crystal, space group, case, method, remark, surface energy per unit area [J/m^2], observed
PdTeSe, P3m1, "(11-20) surface, 5.9 Å film", rev-vdW-DF2, -, 0.77, -
trigonal ordered Cd0.5Zn0.5S(11-20) surface, P3m1, 3.9 Å film, PBEsol, -, 0.34, -
α-Li2O(110) surface, -, 8.2 Å film, SevenNet-l3i5 (machine-learned potential), -, 0.91, -
tetragonal BaWO4(001) surface, -, 12.9 Å film, PBE, -, 0.33, -
cubic Fe(001) surface, Fm-3m, 8.5 Å film, EAM (force field), -, 1.57, Fe (phase not stated): mean surface energy = 1.95 J/m² (crystal-vapor)
MoN, P63/mmc, "(11-20) surface, 5.7 Å film", r²SCAN, -, 2.46, -
orthorhombic NiSb2(010) surface, Pnnm, 12.7 Å film, PBEsol, doubtful: it includes the strain energy of another functional's geometry, 0.96, -
monoclinic ordered Ga0.75Al0.25N(010) surface, Cm, 4.7 Å film, PBE, doubtful: it includes the strain energy of another functional's geometry, 1.94, -
RuO2, P42/mnm, "(001) surface, 7.7 Å film", PBE, doubtful: it includes the strain energy of another functional's geometry, 1.77, -
2H-GaSb(11-20) surface, -, 12.8 Å film, LDA, -, 0.57, -
MgSiO3, C2/m, "(100) surface, 12.6 Å film", MACE-MPA-0 (machine-learned potential), -, 0.20, -
monoclinic ZnSnO3(001) surface, C2/m, 11.8 Å film, MACE-MPA-0 (machine-learned potential), -, 0.61, -